DFT results

Task: estimate the PBE+D3(BJ) result for the (11-20) surface of CdIn4As4S (space group R3m) (6.5 Å film).
Answer: EA 4.30 eV

Task: estimate the HSE06 result for a (11-20) slab of zinc tin nitride (ZnSnN2) (space group R3m, #160) (6.8 Å film).
Answer: EA 5.01 eV

Task: estimate the PBEsol result for a film, in (010) orientation, of HZO (HfZrO4) (about 10 Å thick (on the ordered crystal's own axes), with Se for the outermost O).
Answer: EA 4.57 eV

Q: What does PBE give for the (100) surface of TiBrCl (space group P4/nmm) (9.2 Å film)?
A: The EA is 3.36 eV.

Q: What does HSE06@PBE give for the wurtzite magnesium telluride(10-10) surface (15.8 Å film)?
A: The EA is 3.09 eV.

Q: What does SCAN give for the (010) surface of SnGeN2 (space group Ima2) (3.8 Å film)?
A: The EA is 4.14 eV.

Q: What does rVV10 give for a nanosheet of HfTiAs2Br2 (space group Pm, #6) (1 layer) (remark: doubtful)?
A: The EA is 3.87 eV.

Task: estimate the PBE+D3(BJ) result for a nanosheet of Mo2SSe3 (space group Cm, #8) (3 layers) (remark: doubtful).
Answer: EA 3.77 eV